Simulation summary

* a-In–Ga–Zn–O with cation ratio In:Ga:Zn = 1:3:2, Zn atom (neighbours O at 1.90, 1.94, 2.02, 2.30 and 2.39 Å; nearest metal In at 2.80 Å; 2.41 Å from the defect) at an O vacancy (charge +2; the missing O was bonded to 1 In, 1 Ga and 1 Zn; nearest metals In at 2.4 Å, Zn at 2.4 Å, Ga at 3.2 Å, Ga at 3.3 Å and In at 3.4 Å): r²SCAN (remark: not checked against measurements; a learned potential made the glass; includes a lasting rearrangement of the glass; without the cell's charged background, about 0.2 eV higher per unit of positive charge; with the core hole its sign may differ) Zn 1s XPS binding energy shift (initial-state approximation) referenced to the mean of all Zn sites in the defect-free film 0.57 eV, initial-state Zn 1s core-level binding energy shift relative to the same atom in the defect-free structure 0.95 eV
* amorphous In-Ga-Zn oxide (In:Ga:Zn = 2:1:3), Zn atom (neighbours O at 2.00, 2.01 and 2.08 Å; H at 1.58 Å; nearest metal Zn at 3.08 Å; 1.58 Å from the defect) at interstitial H (charge -1; as H on metal; nearest metals Zn at 1.6 Å, Zn at 1.9 Å, Zn at 2.8 Å, Zn at 3.0 Å and In at 3.1 Å): r²SCAN (remark: not checked against measurements; a learned potential made the glass; the structure isn't a minimum in HSE06; usually not the lowest form at this charge; without the cell's charged background, about 0.2 eV higher per unit of positive charge; with the core hole its sign may differ) Zn 1s XPS binding energy shift (initial-state approximation) referenced to the mean of all Zn sites in the defect-free film 0.91 eV, initial-state Zn 1s core-level binding energy shift relative to the same atom in the defect-free structure 0.38 eV
* underdense amorphous InGaZnO4 of density 4.75 g/cm³, Zn atom (bonded to 4 O; to 5 O without the defect; 2.51 Å from the defect) at an O vacancy holding one H (charge +1; as H on metal; the missing O was bonded to 1 In, 2 Ga and 1 Zn; nearest metals Ga at 1.9 Å, Ga at 2.2 Å, In at 2.3 Å, Zn at 2.5 Å and Ga at 3.0 Å): r²SCAN (remark: not checked against measurements; a learned potential made the glass; without the cell's charged background, about 0.2 eV higher per unit of positive charge; with the core hole its sign may differ) Zn 1s XPS binding energy shift (initial-state approximation) referenced to the mean of all Zn sites in the defect-free film 0.66 eV, initial-state Zn 1s core-level binding energy shift relative to the same atom in the defect-free structure 0.37 eV
* a-InZnO (In:Zn = 1:5), Zn atom (neighbours O at 1.92, 1.97, 1.99 and 2.02 Å; nearest metal Zn at 2.71 Å; 2.52 Å from the defect) at interstitial H (charge +1; as a hydroxyl; nearest metals Zn at 2.4 Å, Zn at 2.4 Å, Zn at 2.4 Å, Zn at 2.5 Å and Zn at 2.5 Å): r²SCAN (remark: not checked against measurements; a learned potential made the glass; without the cell's charged background, about 0.2 eV higher per unit of positive charge; with the core hole its sign may differ) Zn 1s XPS binding energy shift (initial-state approximation) referenced to the mean of all Zn sites in the defect-free film 0.11 eV, initial-state Zn 1s core-level binding energy shift relative to the same atom in the defect-free structure -0.14 eV